Compound	Space group	Case	Functional	Result	lab value
Ho2 Ni3 Si5	#72	-	r²SCAN	formation energy from the elements -0.82 eV atom⁻¹	-
Co4 Sc1 Zn8	#139	-	r²SCAN	average volume per atom 13.6 A^3/atom	-
Cd2GeAs4	Pnma	-	r²SCAN	clamped-ion permittivity ε$_{∞}$ computed with the r2SCAN functional 13.88	-
Ge2 Mn2 Y1	#139	-	r²SCAN	mass per unit volume 6.31 g cm⁻³; E$_{coh}$ per atom 4.26 eV atom⁻¹; density of states at the Fermi energy 0.484 per eV per atom	Ge2 Mn2 Y1 (ThCr2Si2 type, I4/mmm): density = 6.63 g/cm³ (powder, 293 K, from lattice constants, neutron diffraction)
Be1 Ni15 Si24(10-11)	#156	spin-unpolarized	r²SCAN	surface energy γ 1.76 J/m^2	-
Hf$_{2}$AlC MAX phase(10-10)	#194	slab: large	r²SCAN	energy of hydrogen adsorption with the regularized-restored SCAN (r²SCAN) functional -0.98 eV	-
CdZn7Te8O32	C2	(100) surface	r²SCAN	surface energy γ 1.51 J/m^2	-
Co1 Ge1 Nb1	#62	-	r²SCAN	incompressibility 191 GPa	-
C1 Th2(211)	#227	-	r²SCAN	surface energy γ 1.14 J/m^2	-
LiTi2Ir3	P-3m1	(01-11) surface	r²SCAN	work function 4.20 eV	-
B6 Ta3 Ti2(101)	#65	-	r²SCAN	work function 4.26 eV	-
Y3C2	Fddd	-	r2SCAN+rVV10	formation energy from the elements -0.42 eV atom⁻¹	-
ilmenite-type ZnSnO$_{3}$	#148	-	a fit to the RPA's screening (on r2SCAN's bands)	range-separation parameter μ 1.45 Å⁻¹	-
Gd1 Mn1 O6 Te1	#15	-	r²SCAN	shear modulus 66 GPa; modulus of elasticity 173 GPa	-
O3 Ru1 Y1	#62	-	r2SCANh	formation energy from the elements -2.49 eV atom⁻¹	-
Y5Al3C4	P4/mbm	(110) surface	r²SCAN	surface energy γ 1.37 J/m^2	-